Calculated properties

formula  space group  method  result
indium telluride chloride  Pm, no. 6  r2SCAN with spin-orbit coupling  spin splitting at the top of the valence band with the r2SCAN meta-GGA 0.000 meV; r2SCAN Rashba coefficient αR at the valence band maximum 0.06 eV Å; r²SCAN VB-edge uniaxial spin fraction 100 %; overall single-axis fraction of the VBM spin texture (r2SCAN) 99 %; CBM spin splitting (r2SCAN) 0.000 meV
CuZnTeI  Pmm2, no. 25  r2SCAN with spin-orbit coupling  spin splitting at the top of the valence band with the r2SCAN meta-GGA 8 meV; r2SCAN Rashba coefficient αR at the valence band maximum 0.23 eV Å; r²SCAN VB-edge uniaxial spin fraction 75 %; CBM spin splitting (r2SCAN) 7 meV; r2SCAN Rashba coefficient αR at the CBM 0.44 eV Å
Sn₂SeS  Pmn2₁, no. 31  r2SCAN with spin-orbit coupling  spin splitting at the top of the valence band with the r2SCAN meta-GGA 1 meV; CBM spin splitting (r2SCAN) 0.000 meV; r2SCAN Rashba coefficient αR at the CBM 0.08 eV Å; single-axis share of the spin texture at the conduction band minimum in r²SCAN 97 %; r²SCAN-calculated overall uniaxial share of spin polarisation at the conduction band edge 97 %
RbHf₂AsS₃  Pm, no. 6  r2SCAN with spin-orbit coupling  spin splitting at the top of the valence band with the r2SCAN meta-GGA 20 meV; r2SCAN Rashba coefficient αR at the valence band maximum 0.78 eV Å; r²SCAN VB-edge uniaxial spin fraction 98 %; CBM spin splitting (r2SCAN) 6 meV; r2SCAN Rashba coefficient αR at the CBM 0.38 eV Å
BaPbSn₂O₆  Imm2, no. 44  r2SCAN with spin-orbit coupling  spin splitting at the top of the valence band with the r2SCAN meta-GGA 9 meV; CBM spin splitting (r2SCAN) 0.000 meV; r2SCAN Rashba coefficient αR at the CBM 0.03 eV Å; r2SCAN VBM valley splitting 9 meV
PbSnI4  Pmm2  r2SCAN with spin-orbit coupling  spin splitting at the top of the valence band with the r2SCAN meta-GGA 69 meV; CBM spin splitting (r2SCAN) 1 meV; r2SCAN Rashba coefficient αR at the CBM 0.14 eV Å; single-axis share of the spin texture at the conduction band minimum in r²SCAN 79 %; r²SCAN-calculated overall uniaxial share of spin polarisation at the conduction band edge 79 %
SbOCl  P21/c  r2SCAN with spin-orbit coupling  spin splitting at the top of the valence band with the r2SCAN meta-GGA 0.000 meV; r2SCAN Rashba coefficient αR at the valence band maximum 0.00 eV Å; CBM spin splitting (r2SCAN) 0.000 meV; r2SCAN Rashba coefficient αR at the CBM 0.00 eV Å; r2SCAN VBM valley splitting 0.000 meV
germanous chloride  P4₁2₁2, no. 92  r2SCAN with spin-orbit coupling  spin splitting at the top of the valence band with the r2SCAN meta-GGA 0.000 meV; CBM spin splitting (r2SCAN) 7 meV; r2SCAN VBM valley splitting 0.000 meV